DFT results

DFT-r2SCAN run on Si₅Ge₆C (space group Pm, monoclinic), at p = 6 GPa finished: lattice parameter along the a axis = 6.473 angstrom, b lattice parameter = 3.744 angstrom, unit-cell edge length c = 9.169 angstrom, D_calc = 4.396 g/cm³, mean nearest-neighbor separation = 2.203 angstrom, minimum first-shell coordination distance d_min of C = 1.937 angstrom
DFT-HSE06 run on Rh₃IrAl₄ (space group P4/mmm, tetragonal), under biaxial strain of -1% in the (110) plane finished: calculated E_gap = 0.0 eV
MACE-MPA-0 (machine-learned potential) run on ScPb2NbO6 (space group Amm2) finished: G_VRH = 44.27 GPa, Hill-averaged Young's modulus = 114.6 GPa, Poisson's ratio (Voigt–Reuss–Hill average) = 0.294, longitudinal acoustic velocity (polycrystalline average) = 4.527 km s⁻¹, polycrystalline transverse sound velocity = 2.445 km s⁻¹, Debye temperature from elastic wave velocities = 332.9 K
EAM (force field) run on Cu₂Al₃ (space group P3̄m1, trigonal), ε_[11̄00] = +2.4%, uniaxial finished: strain energy per atom = 6.416 meV/atom, uniaxial stress (+ tensile, − compressive) = 5.886 GPa
DFT-PBEsol run on Rb₅AgAs₂ (space group R3̄m, rhombohedral) finished: CBM effective mass = 0.17 m₀
DFT-PBEsol run on La₂Cd₆SiGe (space group Amm2, orthorhombic) finished: ΔEf = -0.4 eV atom⁻¹
DFT-r2SCAN run on La₂IrO₅ (space group I4/m, tetragonal), at p = 7.5 GPa finished: electronic DOS in a window of about ±0.4 eV centered on the Fermi energy = 0.561 states/eV per atom
DFT-PBEsol run on Ca₂Ag₂Bi₂Se₃S₃ (space group Pm, monoclinic) finished: volume = 25 Å³ per atom